DFT results

Compound & Space group & Case & Theory & Result \\
\hline
ordered MgSe0.75Te0.25 & Cm & -1% uniaxial strain along [010] & PET-OMAD-S (machine-learned potential) & volume 27.7 Å³ per atom \\
LaRh2NiB & P4/mmm & - & hybrid DFT (HSE06) & density of states within about 0.4 eV of the Fermi level 0.161 states/eV per atom; highest zone-centre vibration of the computed cell 599.0 cm⁻¹ \\
Ca2 O5 Sc2 & C2/m & - & rigid-ion Morse (force field) & shear modulus (Hill average) 75.04 GPa; Young's modulus (Hill average) 193.5 GPa; Poisson's ratio (Hill average) 0.289; longitudinal speed of sound in a polycrystal 8.421 km/s; transverse speed of sound in a polycrystal 4.587 km/s; elastic Debye temperature 648.9 K \\
ordered In0.5Al0.5N & R-3m & -0.8% biaxial strain in the (11-20) plane & PBEsol on HSE06 bands with spin–orbit coupling & electron mobility at 300 K (mean over directions) 1019 cm²/(V s); electron mobility at 300 K (in the strained plane, on average) 1034 cm²/(V s); electron mobility at 300 K (normal to the strained plane) 989.7 cm²/(V s); hole mobility at 300 K (mean over directions) 87.36 cm²/(V s); hole mobility at 300 K (in the strained plane, on average) 108.1 cm²/(V s); hole mobility at 300 K (normal to the strained plane) 45.85 cm²/(V s) \\
ordered Cs0.5Rb0.5Na2CuS2 & Cmmm & - & DFT (r2SCAN) & hole mass (harmonic mean over directions) 1.707 m_e; highest zone-centre vibration of the computed cell 426.6 cm⁻¹ \\
Mo5 Ta1 & P-3m1 & - & DFT (LDA) & density of states within about 0.2 eV of the Fermi level 0.543 states/eV per atom \\
Cd1 Li2 Se2 Si1 Te2 & Fmm2 & - & TASK & theoretical band gap 2.04 eV \\
Cu1 Ir3 & P4/mmm & - & HISS & bulk modulus 309 GPa \\
Al2In2NAsSb2 & Fmm2 & - & DFT-PBEsol & bulk modulus 66 GPa \\
Be1 Ge1 Na2 Se4 & I-4 & - & HLE17 & hole mass (harmonic mean over directions) 0.683 m_e \\
ordered Ba0.5Ca0.5Mg2SbBi & Cm & - & PET-OMAD-S (machine-learned potential) & formation energy -0.67 eV per atom \\
Al6 Fe3 Hf1 Ti2 & Imm2 & - & DFT (r2SCAN) & lowest optical phonon at the zone centre (negative if imaginary) 102.0 cm⁻¹ \\